Relaxed structures from a DFT study of La on Zr's site next to N on O's site in HfZrO4 (Pc)

They can include metastable forms and reference structures, such as a clean host or a free molecule. Learned potentials proposed many of the starting structures, and made any amorphous part.

A periodic cell (Hf24LaNO95Zr23, charge +2), relaxed in HSE06:
144
Lattice="-5.2703 -10.0914 5.0721 -5.2277 5.0457 -10.1443 5.2845 -5.0457 -10.1443" pbc="T T T"
Zr -0.104 -1.179 -17.719
O -1.364 -4.857 -16.502
O -1.374 0.18 -16.443
O -0.679 -2.161 -15.913
Hf -2.423 -6.214 -15.22
Hf 0.211 -3.851 -15.199
Hf -2.429 -1.182 -15.194
O -3.842 -5.25 -13.952
O -1.283 -4.756 -14.019
O -3.802 -0.167 -13.943
O -1.169 0.176 -13.927
O -1.973 -7.303 -13.493
O -4.504 -2.839 -13.461
O 0.713 -2.878 -13.375
O -1.916 -2.124 -13.366
O -4.509 -7.955 -13.341
Zr -2.697 -8.991 -12.781
Zr -5.377 -6.236 -12.697
Zr -2.767 -3.835 -12.74
Zr -2.771 1.18 -12.66
La -0.004 -6.296 -12.645
Zr 2.543 -3.834 -12.642
Zr -0.132 -1.217 -12.635
O -3.981 -10.114 -11.384
O -1.299 -9.887 -11.434
O -4.036 -5.178 -11.417
O 3.916 -4.848 -11.383
O -1.36 -4.725 -11.364
O -4.019 -0.197 -11.402
O -1.396 0.2 -11.397
O 1.371 -5.096 -11.269
O 1.924 -2.759 -10.873
O -5.956 -2.181 -10.911
O -3.359 2.185 -10.882
O -5.801 -7.243 -10.844
O -3.319 -2.875 -10.829
O -0.68 -2.13 -10.812
O -2.69 -7.797 -10.749
Hf -2.392 -11.266 -10.153
Hf 0.276 -9.091 -10.076
Hf -5.131 -8.97 -10.056
N -1.432 -7.59 -10.068
Hf 2.827 -6.202 -10.127
Hf -2.533 -5.791 -10.132
Hf -5.106 -3.806 -10.116
Hf 0.247 -3.784 -10.094
Hf -2.449 -1.162 -10.135
Hf -5.078 1.168 -10.143
O -3.817 -10.301 -8.867
O -6.425 -4.88 -8.873
O 4.074 -4.869 -8.854
O -3.823 -0.161 -8.877
O -6.456 0.183 -8.887
O -1.197 0.198 -8.876
O -1.178 -9.966 -8.832
O 1.46 -5.212 -8.812
O -3.844 -5.132 -8.802
O -1.169 -4.844 -8.842
O -1.831 -7.356 -8.704
O -1.904 -12.276 -8.355
O -4.456 -7.889 -8.381
O 0.731 -7.898 -8.378
O -7.146 -2.197 -8.361
O -7.127 -7.257 -8.35
O 3.35 -7.216 -8.323
O -4.54 -2.822 -8.326
O 0.746 -2.847 -8.294
O -1.903 -2.146 -8.323
O -4.555 2.19 -8.342
Zr -0.134 -11.329 -7.555
Zr -2.801 -9.012 -7.572
Zr 2.502 -8.897 -7.584
Zr -5.399 -6.241 -7.594
Zr -0.049 -6.185 -7.583
Zr -8.026 -3.865 -7.604
Zr 2.516 -3.85 -7.57
Zr -5.4 -1.151 -7.59
Zr -0.137 -1.144 -7.605
Zr -2.783 1.197 -7.607
Zr -2.762 -3.772 -7.522
O -6.663 -4.888 -6.354
O -4.029 -10.251 -6.336
O 1.224 -10.256 -6.335
O -1.408 -9.934 -6.313
O -9.28 -5.246 -6.328
O -4.012 -5.236 -6.335
O 1.236 -5.224 -6.302
O -1.381 -4.88 -6.339
O -4.018 -0.162 -6.327
O -1.383 0.218 -6.329
O -3.351 -7.893 -5.866
O -0.754 -7.296 -5.947
O -0.71 -12.292 -5.767
O 1.905 -7.884 -5.804
O -5.971 -7.247 -5.806
O -8.621 -2.852 -5.82
O 1.968 -2.867 -5.759
O -3.338 -2.833 -5.783
O -5.964 -2.187 -5.787
O -0.706 -2.185 -5.808
O -3.366 2.268 -5.837
Hf 0.194 -13.978 -5.054
Hf -5.091 -8.92 -5.062
Hf 0.166 -8.922 -5.082
Hf -7.709 -6.248 -5.094
Hf -2.44 -6.243 -5.094
Hf -5.083 -3.907 -5.115
Hf 0.191 -3.84 -5.059
Hf -2.413 -1.138 -5.07
Hf -2.436 -11.247 -5.03
O -3.829 -10.272 -3.807
O -1.199 -9.896 -3.797
O -3.817 -5.37 -3.823
O -9.092 -5.274 -3.815
O -6.471 -4.911 -3.848
O -1.204 -4.864 -3.825
O -3.725 -0.064 -3.85
O -1.146 0.165 -3.795
O -4.546 -7.956 -3.257
O -1.883 -7.255 -3.317
O -7.169 -7.227 -3.272
O -4.518 -3.133 -3.344
O 0.693 -2.866 -3.262
O -1.964 -2.169 -3.259
O -1.906 -12.259 -3.237
Zr -5.383 -6.255 -2.561
Zr -0.152 -6.208 -2.555
Zr -2.786 -3.917 -2.584
Zr -2.768 -8.914 -2.527
Zr -0.163 -1.188 -2.517
O -4.024 -10.292 -1.258
O -1.402 -9.928 -1.255
O -3.967 -5.286 -1.264
O -1.406 -4.856 -1.264
O -3.619 -2.732 -0.818
O -3.328 -7.925 -0.723
O -5.957 -7.22 -0.715
O -0.807 -2.222 -0.731
Hf -2.433 -11.259 0.016
Hf -5.065 -8.923 -0.001
Hf -2.43 -6.243 -0.007
O -3.806 -10.283 1.265
O -3.832 -5.25 1.277
O -4.562 -7.925 1.802

A periodic cell (Hf24LaNO95Zr23, charge +1, net moment 1 μB), relaxed in HSE06:
144
Lattice="-5.2703 -10.0914 5.0721 -5.2277 5.0457 -10.1443 5.2845 -5.0457 -10.1443" pbc="T T T"
Zr -0.068 -1.188 -17.718
O -1.347 -4.885 -16.463
O -1.359 0.178 -16.482
O -0.671 -2.184 -15.933
Hf -2.388 -6.223 -15.165
Hf 0.225 -3.851 -15.189
Hf -2.412 -1.174 -15.208
O -1.23 -4.746 -13.952
O -3.813 -0.185 -13.968
O -1.184 0.199 -13.968
O -3.818 -5.249 -13.92
O 0.816 -2.786 -13.471
O -4.55 -7.921 -13.426
O -1.915 -7.267 -13.439
O -4.521 -2.881 -13.399
O -1.902 -2.141 -13.389
Zr 2.702 -3.808 -12.843
Zr -2.757 -8.905 -12.702
Zr -2.749 -3.868 -12.652
Zr -0.126 -1.172 -12.726
Zr -2.76 1.186 -12.697
Zr -5.376 -6.239 -12.648
La 0.027 -6.205 -12.483
O -4.002 -10.267 -11.407
O -1.36 -9.867 -11.418
O -4.06 -5.218 -11.382
O 3.795 -4.922 -11.419
O -3.999 -0.177 -11.422
O -1.365 0.234 -11.418
N 1.247 -4.169 -11.278
O -1.523 -4.807 -11.213
O -3.366 -7.893 -10.905
O -5.969 -7.233 -10.869
O 1.878 -3.047 -10.888
O -3.358 -2.812 -10.878
O -5.96 -2.174 -10.874
O -0.698 -2.118 -10.928
O -3.33 2.192 -10.882
O -0.788 -7.249 -10.541
Hf -2.424 -11.218 -10.182
Hf -2.442 -1.138 -10.191
Hf -5.066 -8.909 -10.147
Hf 0.207 -8.913 -10.099
Hf -2.522 -6.258 -10.061
Hf -5.073 -3.853 -10.138
Hf -5.041 1.153 -10.139
Hf 2.913 -6.271 -10.024
Hf -0.201 -3.673 -9.782
O 1.377 -5.205 -8.963
O -3.809 -10.239 -8.898
O -1.174 -9.866 -8.869
O -6.451 -4.854 -8.88
O 4.086 -4.881 -8.862
O -3.793 -0.197 -8.874
O -6.427 0.182 -8.86
O -1.203 0.152 -8.872
O -3.876 -5.222 -8.845
O -1.299 -4.954 -8.722
O -1.755 -2.36 -8.54
O -1.864 -12.168 -8.397
O -4.549 -7.912 -8.339
O 0.765 -7.937 -8.297
O -7.173 -7.214 -8.329
O 3.373 -7.244 -8.307
O -4.509 -2.851 -8.341
O -7.156 -2.179 -8.346
O -4.53 2.174 -8.345
O -1.982 -7.219 -8.174
O 0.76 -2.824 -8.205
Zr -0.11 -11.236 -7.611
Zr 2.516 -8.951 -7.552
Zr -2.784 -8.934 -7.581
Zr -0.151 -6.297 -7.569
Zr -5.425 -6.232 -7.601
Zr -8.028 -3.851 -7.593
Zr -2.816 -3.894 -7.564
Zr 2.494 -3.885 -7.599
Zr -5.39 -1.188 -7.582
Zr -0.139 -1.115 -7.56
Zr -2.775 1.198 -7.599
O 1.241 -5.247 -6.362
O -3.981 -10.36 -6.315
O 1.25 -10.283 -6.312
O -1.355 -9.898 -6.32
O -4.022 -5.252 -6.324
O -9.317 -5.216 -6.325
O -6.683 -4.884 -6.34
O -1.393 -4.857 -6.274
O -4.023 -0.175 -6.326
O -1.394 0.192 -6.331
O -0.815 -12.341 -5.872
O 1.94 -7.915 -5.774
O -5.951 -7.235 -5.772
O 1.934 -2.879 -5.769
O -8.634 -2.832 -5.796
O -3.343 -2.833 -5.85
O -5.978 -2.22 -5.807
O -0.716 -2.189 -5.825
O -3.32 2.226 -5.827
O -3.336 -7.965 -5.742
O -0.677 -7.24 -5.75
Hf 0.181 -13.949 -5.068
Hf -5.08 -8.929 -5.062
Hf -2.437 -6.253 -5.071
Hf -7.701 -6.234 -5.064
Hf -5.079 -3.898 -5.077
Hf 0.181 -3.885 -5.086
Hf -2.43 -1.191 -5.08
Hf -2.388 -11.192 -5.032
Hf 0.223 -8.918 -5.046
O -3.829 -10.289 -3.788
O -1.216 -9.939 -3.824
O -3.814 -5.333 -3.804
O -9.082 -5.231 -3.81
O -6.449 -4.888 -3.818
O -1.203 -4.871 -3.786
O -3.685 -0.069 -3.845
O -1.117 0.183 -3.823
O -4.463 -3.007 -3.375
O -1.921 -12.304 -3.316
O -7.172 -7.222 -3.261
O -1.909 -7.241 -3.261
O 0.698 -2.872 -3.277
O -1.91 -2.169 -3.288
O -4.582 -7.959 -3.228
Zr -2.779 -3.89 -2.582
Zr -2.789 -8.893 -2.523
Zr -5.392 -6.22 -2.536
Zr -0.152 -6.235 -2.532
Zr -0.142 -1.206 -2.522
O -1.431 -9.907 -1.27
O -4.002 -5.169 -1.252
O -4.035 -10.265 -1.241
O -1.4 -4.834 -1.238
O -3.484 -2.614 -0.861
O -3.343 -7.875 -0.734
O -5.962 -7.201 -0.725
O -0.724 -2.215 -0.697
Hf -2.466 -11.263 0.013
Hf -5.05 -8.874 -0.004
Hf -2.435 -6.204 0.006
O -3.824 -10.259 1.28
O -3.822 -5.221 1.28
O -4.566 -7.892 1.8

A periodic cell (Hf24LaNO95Zr23), relaxed in HSE06:
144
Lattice="-5.2703 -10.0914 5.0721 -5.2277 5.0457 -10.1443 5.2845 -5.0457 -10.1443" pbc="T T T"
Zr -0.125 -1.19 -17.739
O -1.358 -4.876 -16.495
O -1.373 0.179 -16.476
O -0.691 -2.199 -15.944
Hf -2.431 -6.206 -15.212
Hf 0.203 -3.878 -15.194
Hf -2.41 -1.18 -15.194
O -1.243 -4.813 -13.997
O -3.823 -5.256 -13.934
O -3.788 -0.177 -13.944
O -1.162 0.179 -13.949
O -1.985 -7.333 -13.5
O -4.577 -7.948 -13.401
O -4.511 -2.891 -13.397
O 0.734 -2.858 -13.405
O -1.9 -2.16 -13.374
Zr -2.802 -8.942 -12.692
La 0.04 -6.48 -12.677
Zr -5.384 -6.23 -12.672
Zr -2.706 -3.905 -12.666
Zr 2.526 -3.835 -12.67
Zr -0.12 -1.177 -12.664
Zr -2.748 1.177 -12.675
O -4.026 -10.291 -11.399
O -1.39 -9.906 -11.408
O -4.002 -5.241 -11.399
O -1.376 -4.869 -11.352
O 3.939 -4.855 -11.41
O -3.986 -0.205 -11.404
O -1.379 0.195 -11.404
O 1.377 -5.134 -11.336
O -3.343 -7.904 -10.88
O -5.958 -7.239 -10.862
O 1.928 -2.788 -10.878
O -5.947 -2.238 -10.871
O -0.685 -2.179 -10.854
O -3.346 2.174 -10.87
O -3.31 -2.863 -10.843
O -0.752 -7.308 -10.609
Hf -2.441 -11.268 -10.136
Hf 0.226 -8.973 -10.095
Hf -5.057 -8.92 -10.147
Hf -2.428 -6.233 -10.108
Hf 2.844 -6.16 -10.132
Hf -5.039 -3.889 -10.142
Hf 0.203 -3.868 -10.144
Hf -2.416 -1.18 -10.149
Hf -5.037 1.15 -10.135
O -3.807 -10.271 -8.874
O -1.181 -9.91 -8.863
O -3.815 -5.229 -8.855
O -6.44 -4.88 -8.902
O 4.059 -4.864 -8.884
O -3.805 -0.187 -8.882
O -6.429 0.172 -8.863
O -1.171 0.191 -8.881
O 1.438 -5.235 -8.848
O -1.176 -4.849 -8.848
O 3.354 -7.23 -8.363
O -4.546 2.182 -8.36
O -1.898 -12.249 -8.338
O -4.538 -7.923 -8.344
O 0.719 -7.944 -8.279
O -7.173 -7.228 -8.347
O -4.549 -2.892 -8.31
O 0.723 -2.861 -8.34
O -7.151 -2.191 -8.304
O -1.912 -2.164 -8.324
O -1.953 -7.175 -8.215
Zr -0.134 -11.271 -7.585
Zr -2.769 -8.907 -7.588
Zr 2.506 -8.904 -7.579
Zr -5.399 -6.248 -7.634
Zr -0.133 -6.23 -7.612
Zr -8.047 -3.867 -7.629
Zr -2.756 -3.858 -7.602
Zr 2.484 -3.856 -7.591
Zr -5.381 -1.171 -7.604
Zr -0.132 -1.176 -7.618
Zr -2.772 1.201 -7.611
O -6.663 -4.87 -6.388
O -4.023 -0.172 -6.351
O -1.383 0.209 -6.354
O 1.237 -10.277 -6.309
O -4.029 -10.24 -6.324
O -1.385 -9.889 -6.322
O -9.275 -5.257 -6.34
O -4.002 -5.283 -6.305
O 1.232 -5.238 -6.322
O -1.382 -4.844 -6.306
O -0.712 -12.267 -5.787
O -3.32 -7.898 -5.762
O 1.924 -7.907 -5.77
O -5.981 -7.236 -5.826
O -8.607 -2.863 -5.829
O 1.917 -2.861 -5.794
O -3.363 -2.84 -5.826
O -0.7 -2.18 -5.8
O -3.342 2.21 -5.818
O -0.703 -7.209 -5.742
O -5.942 -2.152 -5.748
Hf -5.137 -3.902 -5.225
Hf 0.192 -13.955 -5.08
Hf -2.449 -11.239 -5.058
Hf -5.072 -8.884 -5.058
Hf 0.199 -8.928 -5.052
Hf -7.708 -6.23 -5.08
Hf -2.375 -6.238 -5.076
Hf 0.192 -3.872 -5.071
Hf -2.43 -1.149 -5.132
O -6.504 -4.932 -3.887
O -3.722 -0.083 -3.88
O -3.828 -10.231 -3.797
O -1.202 -9.886 -3.794
O -9.119 -5.254 -3.818
O -1.168 -4.859 -3.769
O -1.159 0.195 -3.82
O -3.9 -4.965 -3.683
O -1.943 -12.249 -3.255
O -4.526 -7.811 -3.284
O -7.178 -7.229 -3.267
O 0.688 -2.868 -3.269
O -1.978 -2.102 -3.298
O -1.943 -7.173 -3.249
N -4.429 -3.628 -3.235
Zr -0.138 -1.157 -2.566
Zr -2.777 -8.894 -2.525
Zr -0.115 -6.264 -2.518
Zr -5.433 -6.16 -2.493
Zr -2.522 -3.762 -2.347
O -4.037 -10.277 -1.274
O -1.408 -9.919 -1.275
O -3.954 -5.301 -1.184
O -1.331 -4.947 -1.185
O -0.838 -2.314 -0.86
O -3.325 -7.95 -0.695
O -5.975 -7.219 -0.721
O -3.427 -2.766 -0.738
Hf -2.454 -11.263 -0.014
Hf -5.086 -8.91 -0.015
Hf -2.45 -6.266 0.035
O -3.839 -10.277 1.251
O -3.815 -5.236 1.317
O -4.567 -7.906 1.792

A periodic cell (Hf24LaNO95Zr23, charge +2), relaxed in DD-r2SCAN (20.5% exact exchange):
144
Lattice="-5.2573 -10.0683 5.0593 -5.2122 5.0342 -10.1186 5.2723 -5.0342 -10.1186" pbc="T T T"
Zr -0.098 -1.177 -17.674
O -1.347 -4.844 -16.458
O -1.357 0.183 -16.403
O -0.669 -2.154 -15.86
Hf -2.412 -6.2 -15.179
Hf 0.215 -3.847 -15.161
Hf -2.416 -1.177 -15.156
O -1.281 -4.739 -13.985
O -3.834 -5.244 -13.921
O -3.793 -0.174 -13.912
O -1.163 0.184 -13.896
O -1.98 -7.273 -13.442
O -4.496 -2.843 -13.417
O -4.506 -7.951 -13.296
O 0.708 -2.881 -13.332
O -1.915 -2.108 -13.321
Zr -2.689 -8.971 -12.747
Zr -5.359 -6.222 -12.665
Zr -2.753 -3.828 -12.707
La 0.003 -6.29 -12.613
Zr 2.541 -3.828 -12.611
Zr -0.124 -1.212 -12.604
Zr -2.758 1.175 -12.629
O -3.959 -10.102 -11.353
O -1.287 -9.861 -11.404
O -4.018 -5.167 -11.392
O 3.916 -4.836 -11.354
O -3.996 -0.202 -11.373
O -1.38 0.202 -11.369
O -1.348 -4.715 -11.333
O 1.377 -5.086 -11.241
O -5.932 -2.173 -10.868
O -5.78 -7.221 -10.801
O -3.303 -2.875 -10.785
O 1.925 -2.758 -10.831
O -0.671 -2.123 -10.772
O -3.343 2.174 -10.842
O -2.698 -7.79 -10.708
Hf -2.385 -11.241 -10.127
Hf 0.277 -9.076 -10.052
Hf 2.823 -6.188 -10.101
Hf -2.526 -5.779 -10.109
Hf -5.091 -3.803 -10.09
Hf 0.248 -3.78 -10.07
Hf -2.439 -1.159 -10.11
Hf -5.061 1.161 -10.117
Hf -5.107 -8.949 -10.034
N -1.429 -7.575 -10.04
O -6.414 -4.862 -8.852
O -3.819 -0.171 -8.857
O -6.444 0.188 -8.866
O -1.198 0.203 -8.857
O -3.806 -10.283 -8.846
O -1.177 -9.939 -8.812
O 1.45 -5.209 -8.795
O -3.838 -5.131 -8.785
O 4.057 -4.852 -8.836
O -1.173 -4.827 -8.821
O -1.823 -7.333 -8.673
O -1.904 -12.239 -8.324
O -4.444 -7.881 -8.349
O 0.726 -7.893 -8.349
O -7.114 -7.231 -8.318
O 3.336 -7.191 -8.292
O 0.737 -2.855 -8.262
O -4.535 -2.832 -8.289
O -7.133 -2.182 -8.326
O -1.905 -2.131 -8.29
O -4.548 2.171 -8.312
Zr -2.784 -8.992 -7.552
Zr 2.5 -8.88 -7.565
Zr -5.381 -6.227 -7.575
Zr -0.048 -6.174 -7.566
Zr -8.001 -3.861 -7.584
Zr 2.512 -3.845 -7.552
Zr -5.382 -1.15 -7.569
Zr -0.133 -1.142 -7.586
Zr -2.772 1.19 -7.589
Zr -0.129 -11.304 -7.536
Zr -2.751 -3.768 -7.504
O -4.006 -10.234 -6.318
O 1.232 -10.238 -6.318
O -1.392 -9.911 -6.296
O -9.246 -5.24 -6.311
O -3.989 -5.23 -6.321
O 1.244 -5.218 -6.287
O -6.635 -4.875 -6.337
O -1.366 -4.868 -6.322
O -3.996 -0.169 -6.311
O -1.369 0.219 -6.312
O -0.749 -7.281 -5.923
O -3.336 -7.881 -5.837
O 1.905 -7.871 -5.776
O -5.949 -7.228 -5.778
O -8.592 -2.851 -5.791
O -3.321 -2.836 -5.751
O -5.94 -2.179 -5.752
O -0.697 -2.178 -5.78
O -3.352 2.256 -5.812
O -0.702 -12.262 -5.737
O 1.969 -2.867 -5.732
Hf 0.169 -8.906 -5.069
Hf -7.687 -6.234 -5.081
Hf -2.43 -6.229 -5.081
Hf -5.066 -3.904 -5.102
Hf -2.405 -1.135 -5.059
Hf 0.195 -13.95 -5.041
Hf -2.429 -11.22 -5.017
Hf -5.075 -8.903 -5.049
Hf 0.193 -3.837 -5.048
O -3.824 -10.257 -3.8
O -1.2 -9.867 -3.789
O -3.811 -5.369 -3.819
O -9.074 -5.27 -3.807
O -6.46 -4.895 -3.843
O -1.204 -4.849 -3.819
O -3.716 -0.067 -3.846
O -1.147 0.169 -3.788
O -7.157 -7.201 -3.253
O -1.883 -7.229 -3.297
O -4.521 -3.151 -3.319
O -1.91 -12.22 -3.216
O -4.54 -7.949 -3.236
O 0.683 -2.873 -3.243
O -1.971 -2.154 -3.239
Zr -5.367 -6.239 -2.555
Zr -2.774 -3.911 -2.577
Zr -2.758 -8.896 -2.52
Zr -0.148 -6.195 -2.548
Zr -0.159 -1.185 -2.512
O -4.004 -10.274 -1.253
O -3.948 -5.278 -1.26
O -1.394 -4.844 -1.26
O -1.389 -9.902 -1.25
O -3.607 -2.729 -0.805
O -3.313 -7.913 -0.705
O -5.936 -7.201 -0.699
O -0.8 -2.217 -0.718
Hf -2.426 -11.234 0.015
Hf -5.051 -8.906 -0.001
Hf -2.423 -6.229 -0.005
O -3.803 -10.27 1.259
O -3.828 -5.248 1.272
O -4.556 -7.921 1.808

A periodic cell (Hf24LaNO95Zr23, charge +1, net moment 1 μB), relaxed in DD-r2SCAN (20.5% exact exchange):
144
Lattice="-5.2573 -10.0683 5.0593 -5.2122 5.0342 -10.1186 5.2723 -5.0342 -10.1186" pbc="T T T"
Zr -0.061 -1.183 -17.677
O -1.329 -4.868 -16.422
O -1.342 0.182 -16.444
O -0.66 -2.173 -15.882
Hf 0.231 -3.843 -15.152
Hf -2.403 -1.169 -15.175
Hf -2.376 -6.206 -15.129
O -3.81 -5.243 -13.892
O -1.225 -4.728 -13.922
O -3.806 -0.192 -13.941
O -1.185 0.207 -13.94
O -4.542 -7.913 -13.387
O -1.915 -7.235 -13.396
O -4.516 -2.885 -13.359
O 0.814 -2.787 -13.427
O -1.902 -2.125 -13.35
Zr 2.704 -3.79 -12.811
Zr -2.744 -8.884 -12.676
Zr -0.122 -1.165 -12.699
Zr -2.748 1.182 -12.672
Zr -5.357 -6.222 -12.621
Zr -2.738 -3.858 -12.623
La 0.037 -6.191 -12.451
O -3.979 -10.244 -11.383
O -1.342 -9.836 -11.393
O -4.038 -5.208 -11.356
O 3.794 -4.907 -11.391
O -3.978 -0.177 -11.397
O -1.351 0.239 -11.394
N 1.252 -4.161 -11.25
O -1.509 -4.789 -11.187
O -3.348 -7.877 -10.868
O -0.69 -2.107 -10.896
O -5.946 -7.211 -10.833
O 1.871 -3.038 -10.831
O -3.344 -2.807 -10.843
O -5.937 -2.163 -10.838
O -3.315 2.185 -10.846
O -0.776 -7.223 -10.494
Hf -2.412 -11.186 -10.162
Hf -2.433 -1.131 -10.17
Hf -5.049 -8.889 -10.126
Hf 0.211 -8.894 -10.078
Hf -5.057 -3.845 -10.117
Hf -5.024 1.149 -10.117
Hf 2.909 -6.254 -10.001
Hf -2.512 -6.237 -10.04
Hf -0.193 -3.662 -9.763
O 1.369 -5.2 -8.952
O -3.803 -10.22 -8.884
O -1.174 -9.832 -8.854
O -6.438 -4.834 -8.864
O -3.788 -0.204 -8.857
O -1.206 0.161 -8.856
O -3.868 -5.214 -8.829
O 4.072 -4.861 -8.846
O -6.415 0.191 -8.845
O -1.297 -4.934 -8.708
O -1.752 -2.342 -8.514
O -1.865 -12.123 -8.37
O -4.543 -7.905 -8.31
O 0.76 -7.931 -8.268
O -7.161 -7.185 -8.3
O 3.359 -7.214 -8.278
O -4.503 -2.853 -8.313
O -7.143 -2.161 -8.319
O -4.523 2.158 -8.317
O 0.749 -2.834 -8.167
O -1.986 -7.188 -8.142
Zr -0.104 -11.206 -7.597
Zr -2.772 -8.915 -7.566
Zr -0.147 -6.279 -7.56
Zr -5.406 -6.216 -7.585
Zr 2.493 -3.877 -7.583
Zr -8.003 -3.842 -7.578
Zr -5.373 -1.182 -7.567
Zr -2.764 1.196 -7.583
Zr 2.515 -8.93 -7.535
Zr -2.805 -3.882 -7.547
Zr -0.138 -1.111 -7.546
O 1.249 -5.241 -6.353
O -3.962 -10.338 -6.306
O 1.257 -10.263 -6.298
O -1.343 -9.875 -6.308
O -9.283 -5.207 -6.313
O -4.001 -5.243 -6.312
O -6.655 -4.868 -6.328
O -1.377 -4.843 -6.266
O -4 -0.178 -6.312
O -1.379 0.199 -6.318
O -0.811 -12.315 -5.856
O -8.606 -2.828 -5.773
O -3.328 -2.829 -5.823
O -5.957 -2.211 -5.784
O -0.708 -2.178 -5.798
O -3.305 2.22 -5.803
O -3.32 -7.952 -5.716
O 1.942 -7.902 -5.749
O -5.93 -7.212 -5.746
O -0.668 -7.22 -5.729
O 1.938 -2.878 -5.742
Hf 0.182 -13.921 -5.06
Hf -5.066 -8.91 -5.054
Hf -7.68 -6.216 -5.056
Hf -2.427 -6.237 -5.066
Hf -5.063 -3.891 -5.068
Hf 0.183 -3.878 -5.081
Hf -2.421 -1.182 -5.069
Hf -2.384 -11.171 -5.028
Hf 0.223 -8.899 -5.037
O -3.826 -10.276 -3.788
O -1.219 -9.91 -3.822
O -3.809 -5.328 -3.804
O -9.064 -5.225 -3.808
O -6.439 -4.869 -3.815
O -1.204 -4.853 -3.787
O -3.672 -0.065 -3.838
O -1.115 0.189 -3.82
O -4.463 -3.014 -3.358
O -1.922 -12.264 -3.303
O 0.688 -2.877 -3.263
O -1.914 -2.153 -3.272
O -4.577 -7.953 -3.212
O -7.16 -7.192 -3.245
O -1.91 -7.213 -3.248
Zr -2.767 -3.884 -2.581
Zr -2.777 -8.876 -2.525
Zr -5.375 -6.204 -2.535
Zr -0.148 -6.219 -2.532
Zr -0.138 -1.202 -2.521
O -1.417 -9.879 -1.271
O -3.981 -5.163 -1.253
O -4.013 -10.246 -1.243
O -1.387 -4.82 -1.24
O -3.471 -2.613 -0.853
O -3.328 -7.862 -0.725
O -5.94 -7.179 -0.713
O -0.717 -2.206 -0.687
Hf -2.458 -11.234 0.009
Hf -5.034 -8.856 -0.011
Hf -2.428 -6.188 0
O -3.82 -10.241 1.269
O -3.817 -5.214 1.269
O -4.561 -7.883 1.799
